Computed values

1. tetragonal lead titanium oxide: HSE06 computed widest gap near the Fermi level 3.057 eV, computed gap between filled and empty levels 3.057 eV
2. PbSrBa2Se4 in P2/m, V_Se^{0} center (next to 3 Ba, 2 Pb and 1 Sr), supercell of 32 atoms: RS-DDH (remark: doubtful) computed widest gap near the Fermi level 1.553 eV
3. Zn3AsBr2I in Pm, Se_I center, substituted fraction x = 1/4: r2SCAN computed widest gap near the Fermi level 1.639 eV, computed gap between filled and empty levels 0.000 eV
4. HgAlSCl in P3m1: HSE06+D3(BJ) computed widest gap near the Fermi level 1.791 eV, computed gap between filled and empty levels 1.791 eV